Calculated properties

Formula & Symmetry & Case & Functional & Remark & Result \\
\hline
In_Zn-doped MgZnO2 (Pmc2_1, 3.12% of Zn sites, 6.6×10^20 cm^-3) & - & ordered alloy, neutral dopants in a periodic supercell, undoped r2SCAN lattice parameters, without SOC & r²SCAN & the same calculation in HSE06 missed its lab check & optical effective mass along a of the undoped host in the rigid-band approximation at the same electron concentration 0.429 m0; rigid-band optical effective mass of the undoped host along the b axis at the same electron density 0.448 m0; optical effective mass for E ∥ c (pure host, rigid bands, equal electron count) 0.439 m0 \\
gaseous TiClBr2 & - & name: dibromochlorotitanium & binary-encounter-Bethe (BEB) theory on G0W0 levels//ωB97X-D3(BJ) & not checked against measurements & total electron impact ionisation cross-section at 70 eV 15.1 Å²; total electron impact ionisation cross-section at 100 eV 14.4 Å²; total electron impact ionisation cross-section at 200 eV 11.0 Å²; total electron impact ionisation cross-section at 500 eV 6.30 Å²; total electron impact ionisation cross-section at 1000 eV 3.78 Å² \\
GaN(10-10) surface with each top-layer Ga capped by one NH2 and each top-layer N by one H & - & band of the symmetric N-H stretch of weakly hydrogen-bonded NH2 bonded to Ga (one mode per cell) at the reacting site after the step N-H* + HfCl4 → N-HfCl3* + HCl, 1.0 nm² per periodic cell & PBEsol & the product may have lower forms & average bond length for the stretching mode 1.027 Å \\
amorphous Ga-Zn oxide (Ga:Zn = 2:1) & - & O atom (bonded to 2 Ga and 1 Zn; 3.81 Å from the defect) at interstitial H (charge -1; as a hydroxyl; nearest metals Ga at 2.3 Å, Zn at 2.5 Å, Ga at 2.7 Å, Zn at 2.8 Å and Ga at 2.9 Å) & HSE06 on r2SCAN geometries & such values missed their lab check; a learned potential made the glass; metals trap two of the electrons & C_Q (e²qQ/h) of ¹⁷O 5.18 MHz \\
monoclinic ZrO2 & P2_1/c, No. 14 & Si_Zr–Mg_Zr center, charge -2, C1 symmetry, local vibrational mode: the 3rd highest of 3, mainly a stretch of O-Si & r²SCAN & the structure may be metastable in r2SCAN & fractional contribution to the kinetic energy of the mode from one oxygen atom located 1.65 Å from the defect silicon 0.52; fractional contribution to the kinetic energy of the mode from one oxygen atom located 1.64 Å from the defect silicon 0.20; fraction of the mode's kinetic energy localized on the defect's Si atom 0.19; fractional contribution to the kinetic energy of the mode from one oxygen atom located 1.72 Å from the defect silicon 0.02 \\
ordered Hf0.5Zr0.5O2 & P-1, No. 2 & Ce_Hf, atomically ordered alloy & DD-RSH-CAM & this charge state isn't settled & nearest-neighbour Ce–O distance, charge state +2 2.11 Å; distance of the Ce atom from the lattice site, charge +2 0.15 Å \\
amorphous oxide with a metal composition of In:Ga:Zn = 1:3:6 & - & Zn atom (bonded to 3 O; 3.82 Å from the defect) at an O vacancy (charge +2; the missing O was bonded to 1 In, 1 Ga and 2 Zn; nearest metals Ga at 2.2 Å, Zn at 2.2 Å, Zn at 2.3 Å, In at 2.5 Å and Zn at 2.9 Å) & r²SCAN & not checked against measurements; a learned potential made the glass; without the cell's charged background, about 0.2 eV higher per unit of positive charge; with the core hole its sign may differ & ΔE_B(Zn 1s, initial state) with respect to the pristine-film Zn average 0.26 eV; Zn 1s binding energy shift in the initial-state approximation, relative to the same atom without the defect -0.03 eV \\
gaseous InH2Br & - & name: bromodihydridoindium & binary-encounter-Bethe (BEB) theory on G0W0 levels//ωB97X-D3(BJ) & not checked against measurements & electron-impact ionization rate constant (Maxwellian EEDF, T_e = 2 eV) 3.5e-16 m³/s; electron-impact ionization rate constant (Maxwellian EEDF, T_e = 3 eV) 2.8e-15 m³/s; electron-impact ionization rate constant (Maxwellian EEDF, T_e = 5 eV) 1.7e-14 m³/s; electron-impact ionization rate constant (Maxwellian EEDF, T_e = 10 eV) 7.7e-14 m³/s \\
4H-SiC & - & Rh_i, 4H polytype, charge +1, spin 1, about C3v symmetry, nucleus: Si with 4 C at 1.85 to 1.88 Å, 4.0 Å from the atom with the most spin, mean of 3 alike & HSE06 & the ground state is unsure; the isotropic part lacks core polarization & eigenvalue of A(²⁹Si) closest to zero -25.8 MHz; intermediate-magnitude principal value of the ²⁹Si hyperfine tensor -25.9 MHz; ²⁹Si A-tensor eigenvalue of greatest magnitude -35.9 MHz \\
In-Ga-O in the amorphous phase (In:Ga at. ratio 2:1) & - & Ga atom (bonded to 4 O; 3.84 Å from the defect) at an O vacancy holding one H (charge -1; as H on metal; the missing O was bonded to 1 In and 2 Ga; nearest metals Ga at 1.7 Å, Ga at 1.9 Å, In at 1.9 Å, In at 3.2 Å and In at 3.3 Å) & HSE06 on r2SCAN geometries & such values missed their lab check; a learned potential made the glass; it may ionize in a larger cell; metals trap two of the electrons, and in HSE06 such forms are almost never as stable as charge +1 & NQCC C_Q for Ga-71 31.7 MHz \\
hydroxylated m-HfO2(001) slab with 7.6 bridge-bonded OH per nm² of surface & - & O atom (bonded to H and C; donating an H bond to O) of intact adsorbed HCOOH, adsorbed at a surface density of 0.95 × 10¹⁴ per cm² & r2SCAN+rVV10 & at best metastable, as a reacted form is lower & oxygen–hydrogen bond length 1.04 Å; oxygen–carbon bond length 1.29 Å; r(H···O) as hydrogen-bond donor 1.50 Å; height relative to the topmost heavy atom of the surface before adsorption 2.3 Å \\
hexagonal Co & P6_3/mmc, No. 194 & freestanding NW (wire axis ∥ [0001], D = 1.34 nm), resolved by projection on spheres around the atoms, axial current, 300 K, 54 atoms in the 1D unit cell & PBEsol & a lower magnetic state may have been missed; the k-mesh may miscount a channel & fraction of the ballistic conductance carried by undercoordinated atoms 54.0 % \\
Mo3Si(110) surface reaction MoOCl* → MoO* + Cl* (Si-terminated slab, 14.8 at./nm² of preadsorbed Si) & - & slab cell with a surface area of 1.35 nm² & r2SCAN+rVV10//rev-vdW-DF2 & this method puts whole depositions too far uphill; an adsorbed state may be short-lived; the surface itself rearranges; the layer rearranges into a higher form than its reference, and a lower one may exist; the layer has a lower arrangement that the search missed & energy of reaction with all species adsorbed separately 0.38 eV \\
cubic Y2O3 & - & V_Y–Hf_Y center, charge -1, spin 1/2, on the Y site with 6 O at a mean 2.28 Å and the Y site with 6 O at a mean 2.28 Å, about C1 symmetry, nucleus: Y with 6 O at 2.23 to 2.32 Å, 2.3 Å from the atom with the most spin & DD-PBE0 on HSE06 geometries & this charge is never the stable one; the isotropic part lacks core polarization & ⁸⁹Y isotropic hyperfine coupling constant 6.53 MHz; A_dip(⁸⁹Y) (A∥ = A_iso + 2A_dip) -0.42 MHz \\
a single Ti adatom on Ag(111) under 1.5% of biaxial compression & - & - & PBEsol & not checked against measurements & lowest hopping diffusion barrier 0.021 eV \\
O/TiN(100) at a coverage of 8.4 atoms/nm² on the initially bare surface & - & recoil ejection of Ti from the surface, 0 K, 0.71 nm² cell, one trajectory: Ti kicked outward along the normal with 19.31 eV, 1 Ti-N and 4 Ti-O bonds to the surface, 0.25 Å below the topmost atom & r2SCAN molecular dynamics & - & increase in potential energy at t = 6.19 fs 1.51 eV; increase in potential energy at t = 12.76 fs 3.73 eV; increase in potential energy at t = 18.77 fs 6.42 eV; increase in potential energy at t = 27.25 fs 9.65 eV; increase in potential energy at t = 37.78 fs 11.60 eV; increase in potential energy at t = 48.25 fs 12.75 eV \\
an In vacancy near the interface of Al2O3 on cation-terminated In0.5Ga0.5As(001) & - & 9.3 Å into the In0.5Ga0.5As from interface 2, the lower cation-terminated (001) face of In0.5Ga0.5As against Al2O3, at a site bonded to 4 As & HSE06 & one site in one model; one charge is only metastable; the defect moves or rebonds away from this site; not converged with the cell's size; this method missed its lab check & E(+1/0) − E_V, with E_V of In0.5Ga0.5As 0.69 eV; energy from the +1/0 defect transition level up to the In0.5Ga0.5As CBM -0.17 eV; Fermi level above the amorphous Al2O3 VBM at which charge states +1 and 0 have equal formation energy 2.57 eV; (+1/0) charge transition level below the CBM of amorphous Al2O3 2.87 eV \\
amorphous InGaZnO4 with 6.9 OH per nm² & - & band of the C-C stretch of CH3 bonded to C (mixed with the O-C stretch of CH2 bonded to C and O; the higher in wavenumber of 2 such; one mode per cell) at the reacting site after the step O-H* + Si(OEt)4 → O-Si(OEt)3* + EtOH, 1.2 nm² cell & r2SCAN+rVV10 & one small patch, and a learned potential made the glass; the product may have lower forms & average bond length for the stretching mode 1.515 Å; axial component of the bond's Cartesian interatomic force constant 19.1 eV/Å²; relative contribution of the named vibration to the band 40 % \\
amorphous oxide with a metal composition of In:Ga:Zn = 3:1:1 & - & O atom (bonded to 4 In; 3.99 Å from the defect) at an O vacancy holding one H (charge +1; as H on metal; the missing O was bonded to 2 In and 1 Ga; nearest metals Ga at 1.8 Å, In at 2.1 Å, In at 2.6 Å, In at 3.2 Å and In at 3.7 Å) & r²SCAN & not checked against measurements; a learned potential made the glass; without the cell's charged background, about 0.2 eV higher per unit of positive charge; with the core hole its sign may differ & ΔE_B(O 1s, initial state) with respect to the pristine-film O average 0.50 eV; O 1s binding energy shift in the initial-state approximation, relative to the same atom without the defect 0.08 eV \\
initially clean NiSi(010) (Pnma setting, b the shortest axis) after adsorption of 14.2 O/nm² & - & 1.13 nm² slab cell & r2SCAN+rVV10 & a rebuilt layer, which a real surface needn't reach; from a provisional projection; the starting surface has a lower form & mean ICOHP of the intact Ni–Si back bonds before modification, for surface Ni bonded to 1 O of the added atoms -1.82 eV; ⟨ICOHP⟩ of intact Ni–Si backbonds, after modification, surface Ni with 1 added O -2.58 eV \\
vacuum-separated HfO2 (001) slab containing 6 cation planes and constructed from the non-centrosymmetric orthorhombic structure (space group Pca2_1) & - & polar axis along c, 1×2 supercell (52 Å²) with 2 OH⁻ adsorbed on the positive surface and 2 H⁺ on the negative, 1 Si substituting for Hf in the negative surface's outermost cation layer & r2SCAN+rVV10 & not checked against measurements; includes a lasting rearrangement of the host & mean bond-vector displacement upon doping in cation plane 1, counted from the positive polarization face 0.00 Å; mean bond-vector displacement upon doping in cation plane 2, counted from the positive polarization face 0.01 Å; mean bond-vector displacement upon doping in cation plane 3, counted from the positive polarization face 0.02 Å; mean bond-vector displacement upon doping in cation plane 4, counted from the positive polarization face 0.06 Å; mean bond-vector displacement upon doping in cation plane 5, counted from the positive polarization face 0.31 Å; mean bond-vector displacement upon doping in cation plane 6, counted from the positive polarization face 0.66 Å \\
the reaction Rh(hfac)(CO)2(g) + 9/2 H2(g) + 3/2 O2(g) → Rh(s) + CF3CHO(g) + CO2(g) + 3 CO(g) + CH4(g) + H2O(g) + 3 HF(g) & - & hfac: hexafluoroacetylacetonate & CCSD(T) with measured sublimation enthalpies & - & enthalpy change of the reaction at 298 K -8.01 eV \\
cubic As1 Ga1 & F-43m, No. 216 & Ge_Ga at the As core of the 30° Shockley partial dislocation, Burgers vector 1/6⟨112⟩, line along ⟨110⟩, glide plane (111), core structure: glide set, with its core atoms paired along the line, one defect per 16.0 Å of line & r²SCAN & this method missed its lab check in Si; only the best place tried, as it's hardly bound or is repelled; includes the potential of a charged line, which depends on the cell & binding energy to the dislocation in charge state +1 (positive = attractive) 0.01 eV \\
cubic Co1 Si1 & P2_13, No. 198 & isolated 1.1 nm thick (100) slab, 20 atomic planes, top and bottom both Co/Si-terminated, each 0.87 Å from the next Co/Si layer inward as cut, ordered overlayer of 5.2 Cl adatoms per nm² on the upper surface & r²SCAN & not checked against measurements; magnetic here, unlike the bulk, perhaps spuriously & chlorine adsorption energy ΔE_ads per adatom (referenced to ½ Cl2, negative if favorable, without zero-point correction) -2.00 eV \\
gas-phase dissociation Y(NH2)(NEtMe)2 → Y(NEtMe)2 + NH2 & - & - & PBE0-D3(BJ)//ωB97X-D3(BJ) & not checked against measurements & BDE(0 K) 4.01 eV \\
(Y + Mo)-doped rutile TiO2 (16-f.u. cell, Ti sites substituted with 2 Y and 1 Mo) & - & most stable configuration found, cell and ions fully relaxed, P1 symmetry, ideal rutile axes (a ≤ b) & r2SCAN+rVV10 & not checked against measurements; the rutile cell is partly reconstructed; the rutile cell can't hold a distortion that may lower it; the cell is polar, so this may be a frozen ferroelectric's response; undoped rutile TiO2 comes out much too soft; includes local shifts around the defects & polarization estimated from nominal ionic charges 10.3 μC/cm² \\
Sr/Ta co-substituted Pca2₁ ZrO2 (Sr on 3.12% of cation sites, Ta on 6.25% of cation sites) & - & no applied stress, one quasirandom Zr29Ta2SrO64 supercell, lowest-energy route found for polarity inversion of 32 f.u., path unconstrained & r2SCAN+rVV10 & - & V/N_cation at the transition state 34.17 Å^3; computed electronic band gap (at the transition state) 4.35 eV \\
cubic GaP & - & Ga_P, charge +1, spin 3/2, about Td symmetry, nucleus: Ga with 4 Ga at 2.54 to 2.56 Å, part of the defect and with the most spin & DD-PBE0 on HSE06 geometries & the ground state is unsure & spin density integrated over the atom's Voronoi cell 0.823 electrons \\
low-quartz SiO2(0001) slab, 9.7 geminal silanols per nm², after OH → Cl exchange at 0.7 per nm² & - & recoil ejection of SiCl(OH) from the surface, individual trajectory after a 21.83 eV surface-normal kick toward the vacuum on SiCl(OH) as a whole, linked to the slab by 2 Si–O bonds, its Si located 1.60 Å below the uppermost atom, 1.44 nm² cell at 0 K & r2SCAN molecular dynamics & - & SiO(OH) exit angle relative to the normal as it clears the surface 29 deg; lateral KE of the ejected SiO(OH) as it comes clear 0.08 eV; internal kinetic energy E_kin,int of SiO(OH) on clearing the surface 0.65 eV; lattice kinetic energy as the departing SiO(OH) clears the slab 4.54 eV; displacement of the most displaced slab atom as the departing SiO(OH) clears the surface 2.00 Å \\
layered hexagonal AlN co-doped with 4.17 cat% B and 4.17 cat% Lu, held flat & - & stress-free, Al44B2Lu2N48 SQS supercell, one configuration & LDA & the same calculation in HSE06 missed its lab check & computed electronic band gap (counting any defect levels) 2.97 eV \\
beta-Ga2O3 & C2/m, No. 12 & Sn_Ga–Be_Ga center, net charge 0, at one Ga lattice position having 4 O atoms 1.84 to 1.87 Å away and another having 6 O atoms 1.94 to 2.08 Å away & r²SCAN & - & average net Bader charge of 2 gallium atoms at a distance of 3.3 Å from the defect centre 1.91 e; Ga Bader charge (one atom, 3.6 Å from the defect center) 2.00 e; O Bader charge (one atom, 3.7 Å from the defect center) -1.30 e \\
rutile SnO2(110) hydroxylated to 4.7 terminal OH and 4.7 bridging OH per nm² & - & O atom (in C2F3O2; bonded to C; accepting an H bond from O) of the adsorbed product of the step OH* + CF3COOH → O2CCF3* + H2O, adsorbed at a surface density of 0.78 × 10¹⁴ per cm² & PBEsol ΔSCF on r2SCAN+rVV10 geometries & its lab check passed, but had no case like this; the product may have lower forms & O 1s core ionization energy (relative to the vacuum level of the surface with no adsorbate, calibrated using one experimental peak) 537.31 eV; O 1s core-level shift with respect to the substrate line 1.37 eV \\